## gas-phase dissociation HfMe → Hf + CH3
B2GP-PLYP-D3(BJ)//ωB97X-D3(BJ) results
remark: not checked against measurements; an atom's spin-orbit lowering may be too small
bond dissociation energy (BDE) at 0 K: 2.93 eV

## ReO2F → ReO2 + F (gas phase)
PBE0-D3(BJ)//ωB97X-D3(BJ) results
remark: not checked against measurements
bond dissociation energy (BDE) at 0 K: 5.84 eV

## gas-phase dissociation Zr(NH2)(NMe2) → Zr(NH2) + NMe2
ωB97M-V//ωB97X-D3(BJ) results
remark: not checked against measurements; a ground state's spin is unsure; spin-contaminated
bond dissociation energy (BDE) at 0 K: 3.71 eV

## gas-phase dissociation C3H6 → allyl + H, parent molecule: propene, allyl: allyl radical
B2GP-PLYP-D3(BJ)//ωB97X-D3(BJ) results
remark: not checked against measurements
bond dissociation energy (BDE) at 0 K: 3.65 eV

## PdF3 → PdF2 + F (gas phase)
r2SCAN-D4//ωB97X-D3(BJ) results
remark: not checked against measurements; a ground state's spin is unsure
bond dissociation energy (BDE) at 0 K: 2.38 eV

## gas-phase SnCl2(NH2)2 fragmentation yielding SnCl2(NH2) and NH2
ωB97M-V//ωB97X-D3(BJ) results
remark: not checked against measurements
bond dissociation energy (BDE) at 0 K: 3.05 eV

## gas-phase dissociation InMeI2 → InI2 + CH3
r2SCAN-D4//ωB97X-D3(BJ) results
remark: not checked against measurements
bond dissociation energy (BDE) at 0 K: 2.23 eV

## gas-phase dissociation InMeF2 → InF2 + CH3
r2SCAN-D4//ωB97X-D3(BJ) results
remark: not checked against measurements
bond dissociation energy (BDE) at 0 K: 2.44 eV

## PbCl3 → PbCl2 + Cl (gas phase)
CCSD(T)//ωB97X-D3(BJ) results
remark: not checked against measurements
bond dissociation energy (BDE) at 0 K: 0.97 eV

## gas-phase dissociation Ir(EtCp)(C2H4)2 → Ir(EtCp)(C2H4) + C2H4
B2GP-PLYP-D3(BJ)//ωB97X-D3(BJ) results
remark: not checked against measurements
bond dissociation energy (BDE) at 0 K: 2.21 eV

## AlFBr2 → AlBr2 + F (gas phase)
ωB97M-V//ωB97X-D3(BJ) results
remark: not checked against measurements
bond dissociation energy (BDE) at 0 K: 6.54 eV

## GaCl2(NH3) → GaCl(NH3) + Cl (gas phase)
r2SCAN-D4//ωB97X-D3(BJ) results
remark: not checked against measurements
bond dissociation energy (BDE) at 0 K: 2.78 eV

## gas-phase dissociation AsH(tBu) → AsH + tBu
ωB97M-V//ωB97X-D3(BJ) results
remark: not checked against measurements
bond dissociation energy (BDE) at 0 K: 2.22 eV

## gas-phase dissociation acac → CH3CCHC(O)CH3 + O, parent molecule: the neutral radical of the acetylacetonato ligand
PBE0-D3(BJ)//ωB97X-D3(BJ) results
remark: not checked against measurements
bond dissociation energy (BDE) at 0 K: 5.43 eV

## gas-phase Pt(PF3)4 fragmentation yielding Pt(PF3)3 and PF3
B2GP-PLYP-D3(BJ)//ωB97X-D3(BJ) results
remark: not checked against measurements
bond dissociation energy (BDE) at 0 K: 1.40 eV

## gas-phase dissociation CuCp(CO) → CuCp + CO
ωB97M-V//ωB97X-D3(BJ) results
remark: not checked against measurements; far from the other functionals
bond dissociation energy (BDE) at 0 K: 1.76 eV